formula, space group, system, theory, remark, surface energy per unit area [J/m^2]
Mg3Ga, Pm-3m, "(111) surface, 12.5 Å film", PET-MAD-S 1.6 (machine-learned potential), -, 0.6
(100) AlBP2 surface, Pmn21, thickness t = 15.5 Å, r2SCAN+D3(BJ), -, 0.7
(101) Fe2V3 surface, P4/mmm, thickness t = 11.2 Å, r2SCAN, doubtful, 2.8
(010) Zn2CuRh3 surface, Cmmm, thickness t = 12.6 Å, HISS, doubtful: it includes the strain energy of another functional's geometry, 1.8
(11-20) InNiRbCl6 surface, P312, thickness t = 9.5 Å, PBEsol, -, 0.2
BaNi2Ga2, I4/mmm, "(100) surface, 6.2 Å film", PET-OMat-S (machine-learned potential), -, 0.8
(10-11) Ag2SrTe2 surface, P-3m1, thickness t = 14.2 Å, HISS, doubtful: it includes the strain energy of another functional's geometry, 0.2
(11-20) Cu3Ni surface, R-3m, thickness t = 3.7 Å, PBEsol, -, 2.1
V4NiGa, Cmmm, "(010) surface, 12.4 Å film", r2SCAN, -, 3.5
(101) Pb2Lu surface, I4/mmm, thickness t = 14.5 Å, MS-B86bl, doubtful: it includes the strain energy of another functional's geometry, 0.6
(001) In4Cu surface, P4/nbm, thickness t = 11.5 Å, MACE-MPA-0 (machine-learned potential), -, 0.4
α-OsP4, P21/c, "(010) surface, 18.7 Å film", HISS, doubtful: it includes the strain energy of another functional's geometry, 1.9
MgSc5Pt4, P4/mmm, "(110) surface, 9.4 Å film", PET-MAD-S 1.6 (machine-learned potential), -, 1.2
(110) PtIrSi surface, F-43m, thickness t = 8.0 Å, vdW-DF, doubtful: it includes the strain energy of another functional's geometry, 1.8
(110) PuSb2 surface, Cmce, thickness t = 4.3 Å, PBEsol+SOC, -, 0.7
(10-10) SnCoU surface, P-62m, thickness t = 6.0 Å, MACE-MPA-0 (machine-learned potential), -, 1.5
(010) Sn2PbCs2Te4 surface, C2/m, thickness t = 8.8 Å, HSE06, -, 0.2
(100) Ru2Cr surface, Pnma, thickness t = 7.7 Å, PET-OMat-S (machine-learned potential), -, 2.8
MgSc4Al5, P4/mmm, "(101) surface, 12.5 Å film", HSE06, doubtful: it includes the strain energy of another functional's geometry, 1.4
Ca2Cu2PAs, P-6m2, "(11-20) surface, 8.1 Å film", N12-SX, doubtful: it includes the strain energy of another functional's geometry, 1.1
(11-20) SnCuAuAg surface, P3m1, thickness t = 6.3 Å, PBEsol, -, 0.8
(10-10) Rh2Ir7 surface, P-31m, thickness t = 8.1 Å, PET-MAD-S 1.6 (machine-learned potential), -, 2.8
Ir2CuZn, P4mm, "(110) surface, 3.8 Å film", LDA, doubtful: it includes the strain energy of another functional's geometry, 3.2
(001) pyrite PdN2 surface, -, thickness t = 12.1 Å, mBEEF, doubtful: it includes the strain energy of another functional's geometry, -1.9